Bi2Sb2Se3Te3, S substituting for Se (3-fold site) in a sheet, 1 in 6 by DFT-PBEsol (remark: doubtful) => electron affinity 4.98 eV
tetragonal At2Cl2Cs2Pb (100) surface in I4/mmm, tetragonal, 8.5 Å film by DFT-PBEsol => electron affinity 2.81 eV
Sr2HgAsSb in Cmc21, (100) surface, 9.2 Å film by optB86b-vdW => electron affinity 3.39 eV
monoclinic F8MgY2 (001) surface in C2/m, monoclinic, 12.9 Å film by HISS => electron affinity 0.90 eV
trigonal CrO6OsTl (11-20) surface in P312, trigonal, 5.1 Å film by DFT-PBEsol => electron affinity 4.98 eV
Pb2GeBr6 in P-31m, sheet, 2 layers by HSE03 => electron affinity 3.94 eV
monoclinic S2SeSn6Te3 (010) surface in C2/m, monoclinic, 12.9 Å film by HISS => electron affinity 3.72 eV
monoclinic Be2MgSe3 (010) surface in Cc, monoclinic, 11.5 Å film by TASK => electron affinity 1.87 eV
hexagonal AuPSr (11-20) surface in P-6m2, hexagonal, 4.3 Å film by DFT-PBEsol => electron affinity 2.83 eV
orthorhombic lanthanum yttriate (100) surface, 12.1 Å film by vdW-DF-cx => electron affinity 1.73 eV
monoclinic aurous iodide in C2/m, monoclinic, atomically thin sheet, 2 layers by MS0 => electron affinity 3.35 eV
monoclinic BiCa2F (001) surface in P2_1/c, monoclinic, 13.8 Å film by DFT-PBEsol => electron affinity 2.35 eV
ordered BiSbS0.5Te2.5, neutral Te-site vacancy (site 3 of 5) in a sheet, 20-atom cell by HSE06@PBE (remark: doubtful) => electron affinity 4.27 eV
monoclinic C2CoLa (010) surface in Cc, monoclinic, 13.5 Å film by WC => electron affinity 2.94 eV
tetragonal Ni2P2Sr (100) surface in I4/mmm, tetragonal, 3.9 Å film by HISS => electron affinity 4.51 eV
tetragonal CeClTe (001) surface in P4/nmm, tetragonal, 8.1 Å film by HISS (remark: doubtful) => electron affinity 4.67 eV
GaAl3P2Sb2 in Cm, (010) surface, 8.2 Å film by HISS => electron affinity 4.00 eV
tetragonal AgC2Rb (110) surface in P4/mmm, tetragonal, 18.9 Å film by DFT-r2SCAN => electron affinity 2.36 eV
monoclinic Cs2F7Pa (001) surface in C2/c, monoclinic, 3.5 Å film by HISS => electron affinity 2.06 eV
orthorhombic Ca2Cl5Rb (100) surface in Immm, orthorhombic, 8.4 Å film by DFT-PBEsol => electron affinity 2.02 eV
MgCuAs in P3m1, (11-20) surface, 4.1 Å film by AM05 => electron affinity 3.78 eV
AlNbO4 in C2/c, (110) surface, 8.6 Å film by DFT-PBEsol => electron affinity 4.08 eV
orthorhombic KLi2Sb (100) surface in Pmmn, orthorhombic, 14.2 Å film by HISS+SOC => electron affinity 2.43 eV
CaLaCuTe3 in P21/m, (010) surface, 8.6 Å film by DFT-PBEsol => electron affinity 3.41 eV
monoclinic ordered Mg0.25Cd0.5Zn0.25O (010) surface in C2/m, monoclinic, 6.3 Å film by HISS => electron affinity 3.80 eV
ScCuO2, (11-20) film, about 10 Å thick, with Al for the outermost Sc by DFT-r2SCAN => electron affinity 2.75 eV
GaSe, sheet by mTASK => electron affinity 2.59 eV
Ga2PBi in I-42d, (110) surface, 8.3 Å film by DFT-PBEsol => electron affinity 3.93 eV
orthorhombic Na2PtS2 (100) surface in Cmc2_1, orthorhombic, 3.6 Å film by HISS => electron affinity 2.61 eV
Mg2MnI6 in P-31m, sheet, 1 layer by r2SCAN+rVV10 => electron affinity 3.44 eV
orthorhombic MoO8VW2 (010) surface in Cmm2, orthorhombic, 6.8 Å film by DFT-HSE06 => electron affinity 5.44 eV
orthorhombic O7SeTe2 in Pmn2_1, orthorhombic, atomically thin sheet, 1 layer by rVV10 => electron affinity 5.47 eV